Computed values

crystal & system & method & remark & log10 of the net turnover frequency in s⁻¹ at 150 °C, neglecting competing reactions & log10 of the net turnover frequency in s⁻¹ at 250 °C, neglecting competing reactions & log10 of the net turnover frequency in s⁻¹ at 350 °C, neglecting competing reactions \\
\hline
a-HfO$_{2}$ with an OH site density of 6.7 sites/nm² & reaction O-[C3H9Si]* + ZrCl4 → O-ZrCl3* + [C3H9Si]Cl at a full inhibitor layer of (dimethylamino)trimethylsilane (bound by SiMe3(NMe2) + H* → SiC3H9* + C2H7N; 2.5 per nm²), less one molecule per cell,, lateral cell area 1.19 nm², under 10 Pa of gas & transition-state theory on optB88-vdW//r²SCAN+rVV10 & not checked against measurements; one patch of a glass that a learned potential made; with estimated vibrations & -12.8 & -7.9 & -4.5 \\